tetragonal ordered In0.8Ga0.2Sb0.2As0.8 [I-4m2, No. 119]
functional: PET-OMAD-S (machine-learned potential)
cell volume per atom: 28.3 Å3/atom

zinc-blende HgSe [F-43m]
functional: DFT-PBE
speed of sound (longitudinal, polycrystalline): 2.831 km/s
aggregate shear-wave velocity V_S: 1.348 km/s
Θ_D (elastic): 143.6 K
expt.: Debye temperature = 151 K (zincblende, from elastic constants, low-temperature limit)